When subsurface H_i in Cu(111) (H coverage of 2.0 atoms/nm², most favorable site at most 2.15 Å beneath the surface) is calculated with rev-vdW-DF2, the vertical position of H above the clean surface's outermost atoms is -0.83 Å, the minimum H–Cu interatomic distance is 1.76 Å and the Bader net atomic charge Q(H) is -0.22 e.
When Si-terminated CoSi₂(111) with H at the transition state for inward diffusion (the most weakly bound atom of an adsorbed layer of 10.1 H atoms/nm² (5 per cell), with the others left on the surface, between its most stable site up to 2.58 Å deep and that 2.58 to 5.16 Å deep) is calculated with rev-vdW-DF2, the vertical position of H above the clean surface's outermost atoms is -3.78 Å, the minimum H–Co interatomic distance is 1.59 Å, the minimum H–Si interatomic distance is 1.64 Å, the d(H–H) to the nearest other atom of the adlayer is 5.03 Å and the Bader net atomic charge Q(H) is -0.60 e.
When subsurface interstitial H under the Al-terminated RuAl(100) surface (the most weakly bound atom of an adsorbed layer of 9.8 H atoms/nm² (7 per cell), with the others left on the surface, most stable site 2.15 to 4.3 Å deep) is calculated with rev-vdW-DF2, the vertical position of H above the clean surface's outermost atoms is -4.25 Å, the minimum H–Ru interatomic distance is 1.68 Å, the minimum H–Al interatomic distance is 1.85 Å, the d(H–H) to the nearest other atom of the adlayer is 4.99 Å and the Bader net atomic charge Q(H) is -0.50 e.
We ran rev-vdW-DF2 on atomic hydrogen on Ru(0001) (hydrogen in the energetically favored site, area density 1.7 nm⁻²) and found that its vertical position of H above the clean surface's outermost atoms is 1.09 Å, its minimum H–Ru interatomic distance is 1.91 Å and its Bader net atomic charge Q(H) is -0.24 e.
We ran rev-vdW-DF2 on subsurface H_i in Mo(110) (H areal density 1.8 nm⁻², energetically preferred site between 2.15 and 4.3 Å deep) and found that its vertical position of H above the clean surface's outermost atoms is -3.77 Å, its minimum H–Mo interatomic distance is 1.84 Å and its Bader net atomic charge Q(H) is -0.48 e.
When one H atom filling a single Mo vacancy 3.1 Å beneath the Si-terminated (112) facet of tetragonal-phase MoSi₂ (H sits at the side of the vacancy, whose formation is included) is calculated with rev-vdW-DF2, the vertical position of H above the clean surface's outermost atoms is -3.66 Å, the shift of H from its lattice site is 1.22 Å, the minimum H–Si interatomic distance is 1.55 Å, the Bader net atomic charge Q(H) is -0.60 e and the maximum host-atom displacement Δr_max is 0.50 Å.
When substitutional H on one Si site 1.4 Å below the Si-terminated NiSi₂(111) surface (H sits at the side of the vacancy, whose formation is included) is calculated with rev-vdW-DF2, the vertical position of H above the clean surface's outermost atoms is -0.91 Å, the shift of H from its lattice site is 1.09 Å, the minimum H–Ni interatomic distance is 1.62 Å, the minimum H–Si interatomic distance is 1.71 Å, the Bader net atomic charge Q(H) is -0.34 e and the maximum host-atom displacement Δr_max is 0.19 Å.
When one H atom filling a single Ni vacancy 4.0 Å beneath the Ni/Si-terminated (111) facet of NiSi (axes b < a < c, H sits at the side of the vacancy, whose formation is included) is calculated with rev-vdW-DF2, the vertical position of H above the clean surface's outermost atoms is -3.90 Å, the shift of H from its lattice site is 1.16 Å, the minimum H–Ni interatomic distance is 1.58 Å, the minimum H–Si interatomic distance is 1.73 Å, the Bader net atomic charge Q(H) is -0.39 e and the maximum host-atom displacement Δr_max is 0.14 Å.
We ran rev-vdW-DF2 on interstitial H in the subsurface of Al/Sc-terminated Al₃Sc(111) (H areal density 1.1 nm⁻², energetically preferred site between 2.15 and 4.3 Å deep) and found that its vertical position of H above the clean surface's outermost atoms is -3.71 Å, its minimum H–Al interatomic distance is 1.82 Å, its minimum H–Sc interatomic distance is 2.05 Å and its Bader net atomic charge Q(H) is -0.97 e.
When the H in-diffusion saddle point at the (110)-oriented Nb surface (H coverage 1.6 atoms/nm², between the most stable surface site and the most stable subsurface site up to 2.15 Å deep) is calculated with rev-vdW-DF2, the vertical position of H above the clean surface's outermost atoms is -1.23 Å, the minimum H–Nb interatomic distance is 1.84 Å and the Bader net atomic charge Q(H) is -0.58 e.
When the H penetration TS at CoSi(100) (Co/Si-terminated) (θ_H = 1.3 atoms/nm², between the lowest energy minima in the depth ranges 0–2.15 Å and 2.15–4.3 Å) is calculated with rev-vdW-DF2, the vertical position of H above the clean surface's outermost atoms is -2.77 Å, the minimum H–Co interatomic distance is 1.53 Å, the minimum H–Si interatomic distance is 1.68 Å and the Bader net atomic charge Q(H) is -0.44 e.
When Si-terminated tetragonal WSi₂(112) with H substituted for one first-layer Si atom (H sits at the side of the vacancy, whose formation is included) is calculated with rev-vdW-DF2, the vertical position of H above the clean surface's outermost atoms is 0.22 Å, the shift of H from its lattice site is 1.30 Å, the minimum H–W interatomic distance is 1.75 Å, the Bader net atomic charge Q(H) is -0.30 e and the maximum host-atom displacement Δr_max is 0.30 Å.
We ran rev-vdW-DF2 on atomic hydrogen on Rh(100) (hydrogen in the energetically favored site, area density 1.7 nm⁻²) and found that its vertical position of H above the clean surface's outermost atoms is 1.16 Å, its minimum H–Rh interatomic distance is 1.77 Å and its Bader net atomic charge Q(H) is -0.14 e.